Relaxed structures from a DFT study of CH3C adsorbed on Al/Cu-terminated θ-CuAl2(101)

They can include metastable forms and reference structures, such as a clean host or a free molecule. Learned potentials proposed many of the starting structures, and made any amorphous part.

A slab (Al48C2Cu24H3), relaxed in rev-vdW-DF2 with the first 30 atoms held:
77
Lattice="12.0884 0 0 -3.0221 11.6434 0 0 0 22.5" pbc="T T F"
Al 3.979 2.763 6
Al 10.023 2.763 6
Al 0.957 6.644 6
Al 7.001 6.644 6
Al -2.065 10.525 6
Al 3.979 10.525 6
Cu 0 1.254 6.348
Cu 6.044 1.254 6.348
Cu 3.022 5.135 6.348
Cu 9.066 5.135 6.348
Cu 0 9.016 6.348
Cu 6.044 9.016 6.348
Al 0.957 3.626 6.696
Al 7.001 3.626 6.696
Al 3.979 7.507 6.696
Al 10.023 7.507 6.696
Al 0.957 11.388 6.696
Al 7.001 11.388 6.696
Al 2.065 1.235 7.896
Al 8.11 1.235 7.896
Al -0.957 5.116 7.896
Al 5.088 5.116 7.896
Al 2.065 8.997 7.896
Al 8.11 8.997 7.896
Cu 3.022 3.607 8.244
Cu 9.066 3.607 8.244
Cu 0 7.488 8.244
Cu 6.044 7.488 8.244
Cu 3.022 11.369 8.244
Cu 9.066 11.369 8.244
Al 5.068 2.085 8.595
Al 11.132 2.092 8.612
Al 2.052 5.978 8.56
Al 8.104 5.962 8.591
Al -0.973 9.848 8.572
Al 5.073 9.853 8.578
Al 10.032 7.467 9.736
Al 0.971 11.321 9.743
Al 7.008 11.333 9.741
Al 0.983 3.584 9.789
Al 7.023 3.554 9.757
Al 3.989 7.458 9.75
Cu -0.011 5.929 10.142
Cu 6.04 5.927 10.149
Cu 3.018 9.81 10.134
Cu 9.051 9.804 10.138
Cu 3.01 2.049 10.178
Cu 9.1 2.06 10.188
Al 0.95 0.482 10.454
Al 7.005 0.502 10.507
Al 4.002 4.367 10.521
Al 10.033 4.407 10.47
Al 0.966 8.28 10.485
Al 7.002 8.279 10.504
Al 2.068 5.949 11.551
Al 8.094 5.899 11.649
Al 5.048 1.999 11.675
Al -1 9.748 11.652
Al 5.03 9.753 11.67
Al 11.043 1.85 11.83
Cu 3.094 0.369 12.006
Cu 9.029 0.392 12.041
Cu 6.087 4.317 12.025
Cu 3.055 8.202 12.027
Cu 9.069 8.213 12.027
Cu 0.031 4.434 12.064
Al 4.712 6.426 12.345
Al -1.316 6.505 12.32
Al 7.723 10.319 12.333
Al 1.682 2.336 12.368
Al 7.712 2.517 12.351
Al 1.701 10.266 12.355
C -0.013 2.848 13.211
C -0.38 2.917 14.678
H 10.68 3.29 14.821
H -0.326 1.924 15.157
H 0.286 3.59 15.243

A slab (Al48C2Cu24H3), relaxed in rev-vdW-DF2 with the first 30 atoms held:
77
Lattice="12.0884 0 0 -3.0221 11.6434 0 0 0 22.5" pbc="T T F"
Al 3.979 2.763 6
Al 10.023 2.763 6
Al 0.957 6.644 6
Al 7.001 6.644 6
Al -2.065 10.525 6
Al 3.979 10.525 6
Cu 0 1.254 6.348
Cu 6.044 1.254 6.348
Cu 3.022 5.135 6.348
Cu 9.066 5.135 6.348
Cu 0 9.016 6.348
Cu 6.044 9.016 6.348
Al 0.957 3.626 6.696
Al 7.001 3.626 6.696
Al 3.979 7.507 6.696
Al 10.023 7.507 6.696
Al 0.957 11.388 6.696
Al 7.001 11.388 6.696
Al 2.065 1.235 7.896
Al 8.11 1.235 7.896
Al -0.957 5.116 7.896
Al 5.088 5.116 7.896
Al 2.065 8.997 7.896
Al 8.11 8.997 7.896
Cu 3.022 3.607 8.244
Cu 9.066 3.607 8.244
Cu 0 7.488 8.244
Cu 6.044 7.488 8.244
Cu 3.022 11.369 8.244
Cu 9.066 11.369 8.244
Al 5.06 2.083 8.574
Al 11.121 2.091 8.579
Al 2.03 5.945 8.574
Al 8.106 5.969 8.588
Al -0.991 9.846 8.591
Al 5.078 9.834 8.619
Al 7.009 3.553 9.725
Al 3.944 7.429 9.67
Al 0.957 11.331 9.748
Al 6.984 11.339 9.738
Al 0.966 3.561 9.761
Al 10.044 7.446 9.755
Cu 3.005 2.046 10.14
Cu 9.073 2.062 10.143
Cu 6.059 5.894 10.084
Cu 3.011 9.82 10.135
Cu 8.983 9.767 10.144
Cu 0.015 5.94 10.168
Al 6.989 0.589 10.447
Al 0.975 0.501 10.48
Al 4.005 4.367 10.484
Al 10.066 4.388 10.495
Al 1.002 8.254 10.531
Al 6.782 8.2 10.937
Al 8.094 5.834 11.641
Al -0.983 9.767 11.634
Al 5.036 1.999 11.651
Al 11.12 2.024 11.66
Al 2.08 5.9 11.666
Al 4.823 10.101 11.88
Cu 3.045 0.435 12.021
Cu 9.12 0.5 12.044
Cu 0.057 4.32 12.039
Cu 6.07 4.299 12.011
Cu 3.121 8.211 12.041
Cu 9.084 8.209 12.019
Al 4.808 6.414 12.208
Al 7.727 2.556 12.333
Al -1.351 6.416 12.348
Al 1.689 10.326 12.337
Al 8.079 10.708 12.299
Al 1.715 2.547 12.355
C 5.396 8.331 12.539
C 5.905 8.387 14.004
H 6.609 7.566 14.232
H 6.433 9.327 14.243
H 5.064 8.307 14.713

A slab (Al48C2Cu24H3), relaxed in rev-vdW-DF2 with the first 30 atoms held:
77
Lattice="12.0884 0 0 -3.0221 11.6434 0 0 0 22.5" pbc="T T F"
Al 3.979 2.763 6
Al 10.023 2.763 6
Al 0.957 6.644 6
Al 7.001 6.644 6
Al -2.065 10.525 6
Al 3.979 10.525 6
Cu 0 1.254 6.348
Cu 6.044 1.254 6.348
Cu 3.022 5.135 6.348
Cu 9.066 5.135 6.348
Cu 0 9.016 6.348
Cu 6.044 9.016 6.348
Al 0.957 3.626 6.696
Al 7.001 3.626 6.696
Al 3.979 7.507 6.696
Al 10.023 7.507 6.696
Al 0.957 11.388 6.696
Al 7.001 11.388 6.696
Al 2.065 1.235 7.896
Al 8.11 1.235 7.896
Al -0.957 5.116 7.896
Al 5.088 5.116 7.896
Al 2.065 8.997 7.896
Al 8.11 8.997 7.896
Cu 3.022 3.607 8.244
Cu 9.066 3.607 8.244
Cu 0 7.488 8.244
Cu 6.044 7.488 8.244
Cu 3.022 11.369 8.244
Cu 9.066 11.369 8.244
Al 5.067 2.08 8.62
Al 11.124 2.08 8.603
Al 2.05 5.964 8.584
Al 8.104 5.968 8.594
Al 5.076 9.843 8.582
Al -0.989 9.854 8.593
Al 3.989 7.439 9.749
Al 10.036 7.459 9.748
Al 0.976 3.58 9.753
Al 7.024 3.555 9.774
Al 0.961 11.325 9.764
Al 6.991 11.332 9.797
Cu 9.08 2.031 10.132
Cu -0.01 5.93 10.143
Cu 6.04 5.91 10.134
Cu 3.007 9.811 10.139
Cu 2.982 2.039 10.165
Cu 9.04 9.831 10.17
Al 7.033 0.52 10.519
Al 4.012 4.364 10.506
Al 10.058 4.352 10.498
Al 7.03 8.223 10.469
Al 0.971 8.261 10.499
Al 0.787 0.578 10.603
Al 2.069 5.896 11.628
Al 5.051 9.715 11.588
Al -0.997 9.766 11.617
Al 5.088 2.016 11.691
Al 8.066 5.871 11.672
Cu 3.023 0.437 12.029
Cu 6.082 4.305 12.037
Cu 0.088 4.379 12.04
Cu 3.049 8.196 12.026
Cu 9.099 8.163 12.022
Cu 9.037 0.362 12.123
Al 10.92 2.188 12.069
Al -1.333 6.414 12.341
Al 4.72 6.415 12.339
Al 1.65 10.278 12.346
Al 1.646 2.539 12.355
Al 8.093 2.933 12.374
Al 7.635 10.15 12.363
C 9.435 1.908 13.361
C 9.549 1.682 14.853
H 10.32 0.931 15.098
H 8.606 1.328 15.303
H 9.828 2.614 15.377

A slab (Al48C2Cu24H3), relaxed in rev-vdW-DF2 with the first 30 atoms held:
77
Lattice="12.0884 0 0 -3.0221 11.6434 0 0 0 22.5" pbc="T T F"
Al 3.979 2.763 6
Al 10.023 2.763 6
Al 0.957 6.644 6
Al 7.001 6.644 6
Al -2.065 10.525 6
Al 3.979 10.525 6
Cu 0 1.254 6.348
Cu 6.044 1.254 6.348
Cu 3.022 5.135 6.348
Cu 9.066 5.135 6.348
Cu 0 9.016 6.348
Cu 6.044 9.016 6.348
Al 0.957 3.626 6.696
Al 7.001 3.626 6.696
Al 3.979 7.507 6.696
Al 10.023 7.507 6.696
Al 0.957 11.388 6.696
Al 7.001 11.388 6.696
Al 2.065 1.235 7.896
Al 8.11 1.235 7.896
Al -0.957 5.116 7.896
Al 5.088 5.116 7.896
Al 2.065 8.997 7.896
Al 8.11 8.997 7.896
Cu 3.022 3.607 8.244
Cu 9.066 3.607 8.244
Cu 0 7.488 8.244
Cu 6.044 7.488 8.244
Cu 3.022 11.369 8.244
Cu 9.066 11.369 8.244
Al 5.078 2.072 8.619
Al 11.096 2.083 8.59
Al 2.038 5.964 8.574
Al 8.099 5.973 8.579
Al -0.992 9.827 8.574
Al 5.084 9.85 8.588
Al 0.957 3.569 9.748
Al 6.985 3.577 9.738
Al 3.987 7.433 9.725
Al 0.922 11.31 9.67
Al 10.032 7.442 9.761
Al 7.021 11.328 9.755
Cu 8.983 2.005 10.145
Cu 3.01 2.058 10.135
Cu -0.017 5.927 10.141
Cu 6.051 5.943 10.143
Cu 3.037 9.775 10.083
Cu 9.081 9.822 10.168
Al 3.965 4.471 10.447
Al 1.002 0.492 10.53
Al 10.041 4.382 10.481
Al 0.983 8.248 10.485
Al 7.043 8.27 10.496
Al 6.782 0.438 10.935
Al 11.105 2.003 11.634
Al 5.07 9.715 11.642
Al 2.013 5.88 11.651
Al 8.097 5.905 11.66
Al -0.941 9.782 11.666
Al 4.824 2.338 11.875
Cu 9.081 0.447 12.02
Cu 3.121 0.45 12.041
Cu 0.022 4.316 12.021
Cu 6.098 4.382 12.043
Cu 3.047 8.18 12.011
Cu 9.123 8.201 12.039
Al 1.786 10.296 12.207
Al 1.688 2.563 12.337
Al 8.074 2.943 12.3
Al 4.704 6.437 12.334
Al 7.714 10.297 12.348
Al -1.308 6.429 12.354
C 5.397 0.57 12.539
C 5.909 0.623 14.002
H 6.423 1.571 14.247
H 3.604 11.454 14.222
H 5.072 0.524 14.713

A slab (Al48C2Cu24H3), relaxed in rev-vdW-DF2 with the first 30 atoms held:
77
Lattice="12.0884 0 0 -3.0221 11.6434 0 0 0 22.5" pbc="T T F"
Al 3.979 2.763 6
Al 10.023 2.763 6
Al 0.957 6.644 6
Al 7.001 6.644 6
Al -2.065 10.525 6
Al 3.979 10.525 6
Cu 0 1.254 6.348
Cu 6.044 1.254 6.348
Cu 3.022 5.135 6.348
Cu 9.066 5.135 6.348
Cu 0 9.016 6.348
Cu 6.044 9.016 6.348
Al 0.957 3.626 6.696
Al 7.001 3.626 6.696
Al 3.979 7.507 6.696
Al 10.023 7.507 6.696
Al 0.957 11.388 6.696
Al 7.001 11.388 6.696
Al 2.065 1.235 7.896
Al 8.11 1.235 7.896
Al -0.957 5.116 7.896
Al 5.088 5.116 7.896
Al 2.065 8.997 7.896
Al 8.11 8.997 7.896
Cu 3.022 3.607 8.244
Cu 9.066 3.607 8.244
Cu 0 7.488 8.244
Cu 6.044 7.488 8.244
Cu 3.022 11.369 8.244
Cu 9.066 11.369 8.244
Al 5.064 2.067 8.594
Al 11.123 2.091 8.591
Al 2.034 5.963 8.578
Al 8.114 5.978 8.593
Al -0.986 9.846 8.59
Al 5.057 9.824 8.573
Al 6.982 3.584 9.712
Al 3.979 7.428 9.729
Al 6.998 11.335 9.748
Al 0.984 3.568 9.768
Al 10.038 7.468 9.761
Al 0.959 11.323 9.753
Cu 9.05 2.045 10.115
Cu -0.021 5.919 10.148
Cu 6.038 5.929 10.122
Cu 3.034 2.038 10.171
Cu 2.99 9.784 10.159
Cu 9.025 9.82 10.167
Al 7.037 0.398 10.514
Al 0.949 0.496 10.52
Al 3.991 4.396 10.5
Al 10.026 4.39 10.492
Al 0.934 8.239 10.475
Al 7.077 8.194 10.473
Al 5.062 9.585 11.585
Al -1.041 9.746 11.635
Al 11.039 1.992 11.67
Al 8.058 5.828 11.712
Al 2.007 5.86 11.652
Al 5.102 2.029 11.789
Cu 3.058 0.434 12.03
Cu 9.004 0.393 12.029
Cu 0.012 4.295 12.027
Cu 6.022 4.38 12.022
Cu 3.005 8.164 12.022
Cu 9.073 8.165 12.045
Al 7.865 2.811 12.23
Al -1.357 6.391 12.333
Al 4.68 6.435 12.337
Al 1.52 10.158 12.314
Al 7.641 10.242 12.34
Al 1.623 2.489 12.371
C 6.894 1.069 12.464
C 6.615 0.425 13.825
H 3.401 10.975 13.765
H 5.742 0.86 14.345
H 7.482 0.54 14.498
